Calculations on one He atom in amorphous Si$_3$N$_4$ network (bottleneck geometry for a single cell: centre to nearest atom of the empty glass 1.91 Å, ring composition 5 Si and 5 N, shortest guest–glass separation He···N 2.10 Å) with r2SCAN+rVV10 (remark: a learned potential made the glass) yield a length of the hop over the barrier of 3.6 Å, a largest net move of an atom of the glass in the hop over the barrier of 0.1 Å, a barrier of that single hop from its shallower side (at coarser settings) of 0.56 eV and a barrier of that single hop from its deeper side (at coarser settings) of 1.21 eV.
Calculations on Al-site Cu (Cu$_\text{Al}$) in alpha-Al$_2$O$_3$ [R$\bar{3}$c, rhombohedral] (charge 0, spin 1, about C3 symmetry, nucleus: Cu with 6 O at 1.93 to 2.00 Å, part of the defect and with the most spin) with PBEsol on HSE06 geometries (remark: transition-metal guests' couplings missed their lab check; much of the isotropic part may be the PAW potential's error; the orbital term is left out, and may be large) yield an isotropic ⁶³Cu hyperfine coupling a of -180 MHz.
With optB88-vdW//rev-vdW-DF2, we obtain for CH$_3$CCH(ads) on the mixed Si–Ti termination of C54-TiSi$_2$(131) (unit cell edges a < b < c) (remark: the same calculation in rev-vdW-DF2 missed its lab check on binding energies) a harmonic free energy of adsorption at 10 Pa (200 °C) of -1.39 eV, a harmonic free energy of adsorption at 10 Pa (300 °C) of -1.12 eV and a harmonic free energy of adsorption at 10 Pa (400 °C) of -0.85 eV.
Calculations on scission of CH$_3$CH$_2$CH$_3$* into CH$_3$CH$_2$CH$_2$* and H* on the (100) face of the δ phase of Ni$_2$Si terminated by Ni (axes b < a < c) with rev-vdW-DF2 (remark: this method missed its lab check) yield an activation barrier from the adsorbed reactant of 0.82 eV and an energy of the transition state relative to the gas-phase reactant of 0.28 eV.
Calculations on a contact between Al-terminated and Al$_2$-terminated (110) faces of theta-phase CuAl$_2$ with 8.2 carbon atoms per square nanometer in between (sequence from the lowest layer up, close-packed atomic rows parallel to each other) with r2SCAN (remark: an idealized interface; a lower structure may exist) yield a shortest C-Al distance of 1.97 Å and a shortest C-Cu distance of 3.17 Å.
With ωB97M-V/SMD//B3LYP-D4, we obtain for the aqueous cleavage of the Si-Ge bond of SiH2(GeH3)-GeH3 (a cluster model of SiGe) by OH⁻ with N(CH3)4⁺ (3 further explicit waters, etchant at 1 mol/L, its parts already together, associative path) (remark: this method missed its lab check) a Gibbs energy of the reactant complex relative to the separated reactants (25 °C) of 24.4 kJ/mol, a Gibbs energy of the first intermediate relative to the separated reactants (adduct, 25 °C) of 16.2 kJ/mol, a Gibbs energy of the second intermediate relative to the separated reactants (with the bond broken and a new group on the center, 25 °C) of 8.5 kJ/mol, a Gibbs energy of the third transition state relative to the separated reactants (H transfer, 25 °C) of 17.7 kJ/mol and a Gibbs energy of the product complex relative to the separated reactants (25 °C) of -59.6 kJ/mol.
With DD-r2SCAN, we obtain for interstitial Re (Re$_\text{i}$) in c-Si (lowest-energy structure taken separately for each charge) a relaxation volume (charge -1, Fermi level at the valence band top) of -1.7 Å³, a relaxation volume (charge -1, Fermi level at the conduction band bottom) of 1.0 Å³, a slope of the formation energy with tensile biaxial strain in the (001) plane (charge -1, Fermi level at the valence band top) of 13 meV/% and a slope of the formation energy with tensile strain under uniaxial stress along [110] (charge -1, Fermi level at the valence band top) of 6 meV/%.
Calculations on the gas-phase ion-pair formation e⁻ + Ni(CO)2(py) → Ni(CO)2⁻ + pyridine⁺ + e⁻ (py: pyridine) with B2GP-PLYP-D3(BJ)//ωB97X-D3(BJ) (remark: not checked against measurements; the double hybrid and the other functionals disagree; spin-contaminated) yield a thermochemical threshold energy at 0 K of 11.88 eV.
With B2GP-PLYP-D3(BJ)//ωB97X-D3(BJ), we obtain for the gas-phase dissociative ionization e⁻ + SbEtCl2 → SbCl2⁺ + C2H5 + 2 e⁻ (remark: not checked against measurements) a thermochemical threshold energy at 0 K of 10.65 eV.
With HSE06, we obtain for interstitial N (N$_\text{i}$) in zinc-blende InAs [F$\bar{4}$3m, cubic] (remark: a lower state may be missing; this method missed its lab check on levels) a zero phonon line (hole capture at charge 0) of 0.27 eV.
With PBE0-D3(BJ)/SMD//B3LYP-D4, we obtain for the H$_2$O$_2$-induced oxidation in water of the Si–Ge linkage in a SiH$_2$(OH)–Ge(SiH$_3$)$_3$ cluster representing SiGe (multistep oxidation in 1 M etchant with 3 extra explicit solvent waters) (remark: this method missed its lab check; ωB97M-V's barriers for Ge and SiGe are far above those from measured etch rates) a Gibbs energy barrier at 25 °C (largest rise from the reactants or any minimum reached first) of 77.9 kJ/mol and a log10 of the Eyring rate per bond in s⁻¹ (25 °C, 1 mol/L of etchant) of -0.9.
Calculations on an O atom (bonded to 1 In and 2 Ga; 3.52 Å from the defect) at interstitial H (charge +1; as a hydroxyl; nearest metals In at 2.6 Å, Ga at 2.8 Å, In at 2.8 Å, Ga at 3.0 Å and Ga at 3.0 Å) in non-crystalline In-Ga oxide of metal composition In:Ga = 1:1 with r2SCAN (remark: not checked against measurements; a learned potential made the glass; without the cell's charged background, about 0.2 eV higher per unit of positive charge; with the core hole its sign may differ) yield an initial-state O 1s binding-energy shift (relative to its element's mean in the defect-free film) of 0.26 eV and an initial-state O 1s binding-energy shift (relative to the same atom without the defect) of 0.44 eV.